First-principles data

Crystal & Space group & System & Theory & Remark & Q with thermal equilibrium vacancies (Co-rich limit) [eV] & Q with thermal equilibrium vacancies (Si-rich limit) [eV] \\
\hline
CoSi2 & Fm-3m & Ag migration by the vacancy mechanism, on Si's site, paired with a vacancy of Si, rich limits set by the pure elements or spontaneous vacancies, ignoring other compounds & PBEsol on r2SCAN geometries & the same calculation in r2SCAN missed its lab check; a structure wasn't relaxed in its final electronic state; an upper bound; diffusion in real samples may be far faster & 2.28 & 3.15 \\